- orthorhombic CuS (space group Pmmn): HSE06+D3(BJ) density of states N(E) averaged over approximately EF ± 0.2 eV 0.554 states/eV per atom, avg. Fermi velocity vF 5.029 10⁵ m/s
- tetragonal YC₂ (space group I4/mmm), -1% (001) biaxial strain: WC+SOC density of states N(E) averaged over approximately EF ± 0.2 eV 0.260 states/eV per atom, avg. Fermi velocity vF 9.188 10⁵ m/s
- TiCo2Al2 (space group I4/mmm), at 4 GPa: r2SCAN meta-GGA density of states N(E) averaged over approximately EF ± 0.2 eV 0.746 states/eV per atom, spin polarisation near the Fermi level -36.60 %, largest local spin magnetic moment μ_spin 1.709 μB
- trigonal Sc₃Zn₂Ge (space group P-3m1): r2SCAN meta-GGA density of states N(E) averaged over approximately EF ± 0.2 eV 0.530 states/eV per atom
- rhombohedral RbWF₆ (space group R-3): r2SCAN+rVV10 (remark: doubtful: the cells may be in different spin or electronic states, so their differences needn't come from the stated change) density of states N(E) averaged over approximately EF ± 0.2 eV 1.902 states/eV per atom
- hexagonal YPdAs (space group P-6m2): DFT-LDA density of states N(E) averaged over approximately EF ± 0.2 eV 0.392 states/eV per atom, avg. Fermi velocity vF 5.054 10⁵ m/s
- tetrataenite (NiFe), +1.5% (110) biaxial strain: vdW-DF2 density of states N(E) averaged over approximately EF ± 0.2 eV 0.707 states/eV per atom, spin polarisation near the Fermi level -49.33 %, largest local spin magnetic moment μ_spin 2.659 μB, ΔE vs. the undeformed cell 2.609 meV atom⁻¹, average in-plane stress (tensile positive) 2.237 GPa; vs observed: unstrained Fe0.5Ni0.5 (alloy, Fm-3m): ordered moment = 2.54 μB (single crystal, for Fe, 300 K, disordered, neutron scattering)
- monoclinic Mg₂NiN₂ (space group C2/m), +3% (001) biaxial strain, out-of-plane dimension fixed: r2SCAN meta-GGA density of states N(E) averaged over approximately EF ± 0.2 eV 0.125 states/eV per atom, ΔE vs. the undeformed cell 18.06 meV atom⁻¹, average in-plane stress (tensile positive) 7.479 GPa
- hexagonal NaAlSi (space group P-6m2): HSE06 hybrid DFT density of states N(E) averaged over approximately EF ± 0.2 eV 0.166 states/eV per atom, avg. Fermi velocity vF 5.118 10⁵ m/s
- CaYTeSe (space group R3m): r2SCAN-L density of states N(E) averaged over approximately EF ± 0.2 eV 0.425 states/eV per atom, avg. Fermi velocity vF 5.322 10⁵ m/s
- TaMo2 (space group Cmcm): DFT (PBEsol) density of states N(E) averaged over approximately EF ± 0.2 eV 0.464 states/eV per atom, shear modulus (VRH average) 115.0 GPa, polycrystalline Young's modulus (Hill) 300.5 GPa, Poisson's ratio from the Hill-averaged bulk and shear moduli 0.306, vL (polycrystal) 5.651 km s⁻¹, transverse sound velocity vt of the polycrystalline aggregate 2.986 km s⁻¹
- tetragonal AgLaCoAl₂ (space group P4/mmm), using the MgLaCoAl₂ cell parameters: HSE06 hybrid DFT density of states N(E) averaged over approximately EF ± 0.2 eV 0.360 states/eV per atom, spin polarisation near the Fermi level -24.36 %, largest local spin magnetic moment μ_spin 1.618 μB